First-principles data

At the RPBE//rev-vdW-DF2 level, the reaction Ir(MeCp)(cod)* → Ir(cyclo[C(CH2)CHCHCHCH])(cod)* + H* on Ir(211) precovered with 7.7 O per nm² (1.82 nm² cell, cod: 1,5-cyclooctadiene) (remark: it binds differently on the clean surface) shows a change in transition-state energy from the clean surface, with both energies relative to the gas of 3.12 eV.
According to RPBE//rev-vdW-DF2, the splitting of surface-bound CH3CH2I into surface-bound CH2CH2I and one hydrogen adatom on ruthenium (0001) precovered with methylcyclopentadienyl at an areal density of 1.9 nm⁻² (surface cell area 1.59 nm²) (remark: the saddle is mainly another motion than the bond's breaking; the clean surface's cell may differ in width; the clean surface's value is doubtful; further bonds break past the saddle; the top lies below the separated reactants or products) has a change in transition-state energy from the clean surface, with both energies relative to the gas of 0.30 eV.
According to rev-vdW-DF2, the reaction Mo(CH2CHCH2)Cp(CO)2* → Mo(CH2CHCH2)Cp(CO)* + CO* on Mo(321) precovered with 10.8 O per nm² (1.67 nm² cell) (remark: this method missed its lab check on clean surfaces' barriers; the barrier may be far too high, as the path may not begin at the reactant's lowest pose; the saddle has no imaginary mode on a rigid slab; the clean surface was searched harder than the layer; it binds differently on the clean surface) has a change in transition-state energy from the clean surface, with both energies relative to the gas of 5.70 eV.
At the optB88-vdW//rev-vdW-DF2 level, the Rh(acac)(CO)2* → Rh(CO)2* + acac* step on rhodium (211) precovered with 7.9 O per nm² (1.78 nm² cell, acac: acetylacetonate) (remark: the same calculation in rev-vdW-DF2 missed its lab check on clean surfaces' barriers; the surface itself rearranges; DFT didn't follow the whole path; it binds differently on the clean surface) shows a change in transition-state energy from the clean surface, with both energies relative to the gas of 2.59 eV.
At the optB88-vdW//rev-vdW-DF2 level, the reaction Si3H8* → SiH3SiHSiH3* + H* on Co/Si-terminated CoSi(100) precovered with 13.7 Si per nm² (1.17 nm² cell) (remark: the same calculation in rev-vdW-DF2 missed its lab check on clean surfaces' barriers; it binds differently on the clean surface; the clean surface's value is doubtful) shows a change in transition-state energy from the clean surface, with both energies relative to the gas of 2.68 eV.
At the r2SCAN+rVV10//rev-vdW-DF2 level, the elementary step SiHCl3* → SiHCl2* + Cl* on RuSi(110) (CsCl structure, Ru/Si termination) precovered with 7.2 Cl nm⁻² (surface cell area 0.97 nm²) (remark: the same calculation in rev-vdW-DF2 missed its lab check on clean surfaces' barriers; the surface itself rearranges; the layer rearranges into a higher form than its reference, and a lower one may exist; DFT didn't follow the whole path; it binds differently on the clean surface; the clean surface's value is doubtful) shows a change in transition-state energy from the clean surface, with both energies relative to the gas of 1.12 eV.